According to PET-MAD-S 1.6 (machine-learned potential), Y₂Ge₂Te₅ (P3m1, #156) (P3m1 order with 36% unlike pairs) (remark: doubtful: it includes the strain energy of another functional's geometry) has a total energy with respect to the P-3m1 configuration with 29% unlike-atom pairs of 14.23 meV atom⁻¹.
According to PET-OMAD-S (machine-learned potential), Sc2Ge2Te5 (P-3m1) (P-3m1 order with 43% unlike pairs) (remark: doubtful: it includes the strain energy of another functional's geometry) has a total energy with respect to the P-3m1 configuration with 29% unlike-atom pairs of 1.546 meV atom⁻¹.
According to vdW-DF-cx, Ge₂Au₂Te₅ (P-3m1, #164) (P-3m1 order with 0% unlike pairs) (remark: doubtful: it includes the strain energy of another functional's geometry) has a total energy with respect to the P-3m1 configuration with 29% unlike-atom pairs of 1.004 meV atom⁻¹.